Within r2SCAN meta-GGA, Co4SnSb12 (Im-3) is found to have an enthalpy of formation of -0.04 eV/atom.
Within Boltzmann equation in r²SCAN+U, ZnNi3B4O10 (P1) is found to have a wave-like tunneling fraction of the lattice thermal conductivity at 300 K from the Boltzmann transport equation with r2SCAN+U of 7.99 % and an average phonon linewidth-to-frequency ratio at 300 K from the Boltzmann transport equation with r2SCAN+U of 2.09 %.
Within HSE06, on the structure from r²SCAN, V3Ba5O13 (P63/m, No. 176) is found to have a high-frequency dielectric constant of 3.17.
Within r²SCAN+rVV10, CrSr5N5 (C2/m, No. 12) is found to have a κ_lat along the a axis at 300 K from the phonon Boltzmann equation in r2SCAN of 4.66 W/mK, a b-axis lattice thermal conductivity at 300 K from the Boltzmann transport equation with r2SCAN of 4.90 W/mK, a c-axis lattice thermal conductivity at 300 K from the Boltzmann transport equation with r2SCAN of 2.51 W/mK, a mean free path above which phonons carry half of the heat at 300 K (Boltzmann transport, r²SCAN) of 68.6 nm, an average lattice thermal conductivity κL at 300 K without isotope scattering (Boltzmann transport equation, r2SCAN) of 4.05 W/mK and a 4ph scattering rate Γ_4ph normalised by the total rate for heat-carrying modes at 300 K (BTE with r2SCAN force constants) of 3.6 %.
Within HSE06 hybrid DFT, liberite (lithium beryllium silicate) (remark: without LO-TO splitting) is found to have a highest Γ-point phonon frequency of 990 cm⁻¹.
Within r²SCAN+rVV10, Sn2CuSb3 (Cc, No. 9) is found to have a magnetic moment of 0.00 Bohr magnetons per atom.
xenotime-type dysprosium arsenate was studied in r2SCAN meta-GGA, where its electronic dielectric permittivity εel (r2SCAN meta-GGA) equals 3.34.
Within HSE06+D3, tin(IV) sulfate (C2/c, No. 15) (temperature: 300) is found to have a κph at 300 K along the most thermally conductive direction, from the BTE at the HSE06 level of 2.40 W/mK, a mean phonon thermal conductivity κph at 300 K for isotopically pure material (Boltzmann transport, HSE06) of 1.24 W/mK, a four-phonon scattering fraction for heat-carrying phonons at 300 K (BTE, HSE06) of 24.4 % and a mean free path above which phonons carry half of the heat at 300 K (Boltzmann transport, HSE06) of 8.7 nm.
Within HSE06 hybrid DFT, Ca5Si2N6 (C2/c) is found to have a computed smallest valence-to-conduction band separation at the same k-point of 3.54 eV.
MnCoGe (P63mc) was studied in r2SCAN meta-GGA, where its bulk modulus K equals 132 GPa.
Within r2SCAN meta-GGA, CuLaS2 (P21/c, No. 14) is found to have a bulk modulus K of 71 GPa.
MnCu2Te3 (P21/m, No. 11) was studied in r2SCAN meta-GGA, where its cell volume per atom equals 24.6 Å³ per atom.
Within HSE06 hybrid DFT, La6WO12 (R-3) is found to have a magnetic moment of 0.00 Bohr magnetons per atom.
La2YIr (Pnma) was studied in r2SCAN meta-GGA, where its energy width of the hyperbolic regime equals 0.00 eV, its chroma √(a*² + b*²) equals 7, its lightness in CIE L*a*b* colour space equals 78, its CIELAB a* equals 2, its CIELAB yellow-blue coordinate b* equals 7 and its smallest principal plasma frequency ħω_p equals 1.90 eV.
Os4Sc3Pa (Im-3m, No. 229) was studied in r2SCAN meta-GGA, where its enthalpy of formation equals -0.51 eV/atom.
Within r2SCAN meta-GGA, CaVO2 (R-3m) is found to have an elastic shear modulus of 97 GPa and a Young's modulus of 241 GPa.
Cd2HgTe3 (Cmc21, No. 36) (temperature: 300) was studied in r2SCAN meta-GGA, where its c-axis lattice thermal conductivity at 300 K from the Boltzmann transport equation with r2SCAN equals 1.11 W/mK.
Within DFT (PBEsol), PdSbSe (P213) is found to have a phonon-limited resistivity along the most conductive direction at 300 K of 37.87 μΩ·cm, a ρ_max/ρ_min over crystal directions of 1.00, a phonon-limited electrical resistivity at 77 K from the Ziman formula of 6.78 μΩ·cm, a temperature coefficient of the phonon-limited resistivity at 300 K of 0.353 % per K, a Drude transport lifetime τtr at T = 300 K of 12.4 fs and a Drude plasma frequency ωp from PBEsol of 3.23 eV.
NaCu4S4 (P-3m1) was studied in r2SCAN meta-GGA, where its intrinsic resistivity at 300 K equals 28.4 μΩ·cm.
CuBiTe2 (P3m1, No. 156) (temperature: 600, bands: hse06) was studied in Boltzmann transport with scattering in proportion to the density of states (r²SCAN's bands fitted to HSE06's, with spin-orbit coupling), where its undoped Seebeck coefficient at 600 K (scattering rate proportional to the DOS) equals -29 μV/K.
Within r2SCAN meta-GGA, the (103) surface of Gd2CuO4 (I4/mmm) (remark: may be polar) is found to have a specific surface energy of 1.25 J/m2.
Within r²SCAN+rVV10, a (10-1) slab of BiHgNa3 (P21/m, No. 11) is found to have a specific surface energy of 0.41 J/m2.
Within r²SCANh, GaZn2AgSe4 (I-4, No. 82) (remark: without LO-TO splitting) is found to have a highest Γ-point phonon frequency of 243 cm⁻¹.
Al2MgSiN4 (I-42m, No. 121) was studied in AMSET without the carriers' screening of phonons (r²SCAN's bands fitted to HSE06's, with spin-orbit coupling), where its fraction of hole scattering due to polar phonons in the pure crystal at 900 K equals 81 %, its ratio of the maximum p-type power factor along the best axis to the worst-axis power factor at the same carrier concentration (AMSET, 900 K) equals 1.1, its AMSET best-axis power factor S²σ at optimal hole doping at 900 K equals 6.9 μW/(cm K²), its p-type conductivity at p = 10¹⁹ cm⁻³ and 900 K (AMSET) equals 1 S/cm and its hole mobility at p = 10¹⁹ cm⁻³ and 900 K (AMSET) equals 1 cm²/Vs.
Mg5(PO4)3F (P63/m) was studied in r2SCAN meta-GGA, where its density ρ equals 3.28 g/cc, its energy above the convex hull of competing phases equals 49 meV/atom and its cohesion energy equals 5.44 eV/atom.
V3Mn2O8 (P63mc, No. 186) was studied in r²SCAN+rVV10, where its enthalpy of formation equals -2.48 eV/atom.
Within HSE06 hybrid DFT, Zn3Te2Se (Cc) is found to have an enthalpy of formation of -0.69 eV/atom.
Within r2SCAN meta-GGA, InCu4Lu (P63mc, No. 186) is found to have a cell volume per atom of 15.0 Å³ per atom.
CuV2C (P63/mmc, No. 194) was studied in r2SCAN meta-GGA, where its cell volume per atom equals 11.3 Å³ per atom.
Within r²SCAN+rVV10, WZ indium phosphide is found to have a κ_lat along the a axis at 300 K from the phonon Boltzmann equation in r2SCAN of 58.33 W/mK, a b-axis lattice thermal conductivity at 300 K from the Boltzmann transport equation with r2SCAN of 58.33 W/mK, a c-axis lattice thermal conductivity at 300 K from the Boltzmann transport equation with r2SCAN of 59.77 W/mK, a mean free path above which phonons carry half of the heat at 300 K (Boltzmann transport, r²SCAN) of 557.4 nm, an average lattice thermal conductivity κL at 300 K without isotope scattering (Boltzmann transport equation, r2SCAN) of 59.19 W/mK and a 4ph scattering rate Γ_4ph normalised by the total rate for heat-carrying modes at 300 K (BTE with r2SCAN force constants) of 32.3 %. Experiment gives InP (phase not stated) a thermal conductivity of 0.68 W/(cm K) (polycrystal, 298 K, n-type, n = 6.3e16 cm-3 at 77 K). Experiment gives InP (zincblende, F-43m) a thermal conductivity of 0.67 W/(cm K) (300 K, n-type, 7e15 to 2e17 cm-3, macrocrystalline).
Within Boltzmann equation in the hybrid HSE06, monticellite (CaMgSiO4) (Pnma) (temperature: 300) is found to have an orientationally averaged κph at T = 300 K from the BTE with HSE06 force constants of 5.94 W/mK, a HSE06-BTE phonon thermal conductivity at 300 K, minimised over all directions of 4.44 W/mK, a κL anisotropy (max/min) at 300 K from the HSE06 phonon BTE of 1.51, a HSE06-BTE average phonon linewidth normalized by frequency at 300 K of 1.74 % and a κC/(κP + κC) at 300 K (phonon BTE, HSE06) of 7.38 %. Measurements on CaMgSiO4 (Pnma) find a thermal conductivity of 3.18 W/(m K) (monticellite, 298 K).
Sc4GeTe4 (C2/m, No. 12) was studied in r²SCAN0, where its enthalpy of formation equals -1.43 eV/atom.